Computed values

Q: What does PBE+D3(BJ) give for a neutral In-site vacancy (site 5 of 6) in As3 In6 P1 Sb2 (P3m1) (36-atom host supercell, chemical potentials taken from the elemental phases) (remark: doubtful: it includes the strain energy of another functional's geometry)?
A: The formation enthalpy is 3.04 eV.

Task: estimate the DFT (r2SCAN) result for a neutral N interstitial in rock-salt NbC (Fm-3m) (54-atom cell, C-rich) (remark: doubtful).
Answer: formation enthalpy 3.31 eV

Q: What does DFT (PBEsol) give for a neutral Sb antisite on the In site (next to 1 As, 1 P and 2 Sb) in As2 In4 P1 Sb1 (Pm) (32-atom host supercell, chemical potentials taken from the elemental phases) (remark: doubtful)?
A: The formation enthalpy is 1.43 eV.

Task: estimate the DFT-LDA result for a neutral O vacancy (next to 6 Mg) in Mg3CuO4 (Pm-3m) (32-atom cell, from the pure elements).
Answer: formation enthalpy 7.11 eV